crystal	system	functional	remark	ICOHP(F-Zn), mean for added F bonded to 3 Zn [eV]	average covalent bond order ICOBI between F and Zn for newly added F bonded to 3 Zn
fluorinated w-ZnO(0001) slab (bridging F: 5.6 nm⁻²) with 5.5 HF nm⁻² adsorbed	1.08 nm² cell	r2SCAN+rVV10	a rebuilt layer, which a real surface needn't reach; from a provisional projection; the polar slab has an unscreened field	-1.06	0.12